Computed values

gas-phase dissociative ionization e⁻ + SnMe(OH)3 → SnMe(OH)2⁺ + OH + 2 e⁻ / CCSD(T)//ωB97X-D3(BJ) (remark: not checked against measurements) / minimum energy thermochemically required for the reaction at 0 K 11.24 eV
gaseous Fe(OH)⁻, quintet, anion of: hydroxoiron / ωB97X-D3(BJ) / Fe–O distance 1.876 Å
clean GaAs(110), reaction SiH4(g) → SiH3* + H* (dissociative adsorption; SiH3 goes to the As atom and H to the Ga atom) at two top atoms that surface each other across a trough (bare Ga and bare As), 1.35 nm² cell / transition-state theory on RPBE//r2SCAN+rVV10 (remark: r2SCAN+rVV10 missed its lab check on barriers) / base-10 logarithm of the per-site rate (s⁻¹, per free site) of barrier crossing from the gas at 1 Torr and 400 °C -6.0 / base-10 logarithm of the per-site rate (s⁻¹, per free site) of barrier crossing from the gas at 1 Torr and 550 °C -4.5 / base-10 logarithm of the per-site rate (s⁻¹, per free site) of barrier crossing from the gas at 1 Torr and 700 °C -3.5
cobaltosic oxide in Fd-3m / rev-vdW-DF2 (remark: not checked against measurements; open d shells are described poorly without a U) / formation energy from the elements -1.2 eV/atom; vs observed: formation enthalpy -891 kJ/mol (298 K)
Au2PbP2 in Cmcm, r2SCAN structure, axes a < c < b / PBEsol / ballistic conductance per unit area across the (111) plane 0.509 ×10¹⁵ S/m²
α-cristobalite SiO2(101) with 4.9 single silanols per nm², N atom (in Cl2H2NZr; bonded to 2 H and Zr; accepting an H bond from O) of the adsorbed product of the step O-ZrCl3* + NH3 → O-ZrCl2(NH2)* + HCl (earlier: ZrCl4 binds at O-H and loses Cl as HCl), coverage 0.61 per nm² / HSE06 ΔSCF on r2SCAN+rVV10 geometries (remark: not checked against measurements; the product may have lower forms) / nitrogen 1s core-electron binding energy shift (ΔCEBE) from N bonded to 3 H in gaseous NH3 -1.64 eV
Co adsorbed on free-standing single-layer 2H-WSe2 / rev-vdW-DF2 (remark: such values missed their lab check) / charge-state transition level (0/+1) referenced to the VBM 0.20 eV / donor ionization energy (0/+1) 1.40 eV / ε(+1/0) vs. vacuum -5.11 eV / acceptor ionization energy (−1/0) 1.22 eV / charge-state transition level (−1/0) under the CBM 0.38 eV / ε(0/-1) vs. vacuum -4.10 eV
reaction Ti(N(CH3)2)2(Cp)* → Ti(N(CH3)2)2* + (Cp)* on Si-terminated C49-TiSi2(021) (axes a < c < b) / optB88-vdW//rev-vdW-DF2 (remark: this method puts whole depositions too far uphill) / reaction energy at infinite separation of the adsorbed species 0.29 eV
Sc–Sr pair (neutral atoms, isolated), lowest-energy electronic solution found, interaction potential in units of the bare nucleus–nucleus Coulomb energy / scalar-relativistic r2SCAN (remark: not checked against measurements) / φ(r = 1.2 Å) 0.00643 / φ(r = 1.3 Å) 0.00474 / φ(r = 1.4 Å) 0.00350 / φ(r = 1.5 Å) 0.00257 / φ(r = 1.6 Å) 0.00187 / φ(r = 1.8 Å) 0.000979
F⁻-assisted reaction SiF3-OSiH3 + H2O (aq, Si-O cleavage, SiO2 cluster model), extra explicit waters: 3, etchant: 1 M, mechanism: associative / LC-ωPBE-D3(BJ)/SMD//B3LYP-D4 (remark: this method missed its lab check; no saddle was found, so a constrained structure stands in for it; in ωB97M-V/SMD it lies below a neighboring minimum, so is no barrier from that side) / free energy of the Si–F bond-forming transition state TS1 relative to the isolated reactants at 25 °C 19.0 kJ/mol
amorphous In-Ga-Zn oxide (In:Ga:Zn = 1:1:2), Ga atom (bonded to 4 O; 2.60 Å from the defect) at interstitial H (charge -1; as a hydroxyl; nearest metals Zn at 2.6 Å, Zn at 2.6 Å, Ga at 2.6 Å, Ga at 2.6 Å and In at 2.9 Å) / r²SCAN (remark: not checked against measurements; a learned potential made the glass; metals trap two of the electrons, and in HSE06 such forms are almost never as stable as charge +1; includes a lasting rearrangement of the glass; without the cell's charged background, about 0.2 eV higher per unit of positive charge; with the core hole its sign may differ) / initial-state gallium 1s core-electron binding energy minus its mean value in the film without defects 0.04 eV / initial-state Ga 1s core-level binding energy shift relative to the same atom in the defect-free structure -0.34 eV
monoclinic hafnium(IV) oxide, complex of the oxygen vacancy and fluorine on the oxygen site (V_O–F_O), charge-state-specific ground-state geometry / DD-r2SCAN (remark: the pair may not be bound; its two charges lie on unlike sites or axes; not checked against measurements) / charge-state transition level (+1/+2) referenced to the VBM 4.30 eV / pressure coefficient of ε(+2/+1) − E_V 3 meV/GPa / ∂(E_CBM − ε(+2/+1))/∂P 5 meV/GPa
product complex for the gas-phase ligand-exchange reaction IrCl3 + Zn(C2H5)2 → Ir(C2H5)Cl2 + Zn(C2H5)Cl, on the triplet surface / ωB97X-D3(BJ) / zinc–chlorine distance for the bond that the reaction forms 2.27 Å / Zn-Cl Mayer bond order (bond formed by the reaction) 0.65
*CH3CH + *O → *CH2CH + *OH on Mo(110) / rev-vdW-DF2 (remark: not checked against measurements) / reaction energy at infinite separation of the adsorbed species 0.44 eV
gaseous TaCl4(NMe2)⁺, doublet, cation of: tetrachloro(dimethylamido)tantalum / ωB97X-D3(BJ) / shortest central atom–ligand distance d(Ta–Cl) 2.222 Å / maximum centre-to-ligand Ta–Cl distance 2.290 Å / Ta–N distance 2.136 Å / smallest Cl–Ta–Cl bond angle 97 degrees / maximum Cl-Ta-Cl angle 155 degrees / θ_min(Cl–Ta–N) 77 degrees
dissociative attachment process e + NbO(OH)3 → O + Nb(OH)3⁻ in the gas phase / PBE0-D3(BJ)//ωB97X-D3(BJ) (remark: not checked against measurements) / minimum energy thermochemically required for the reaction at 0 K 7.37 eV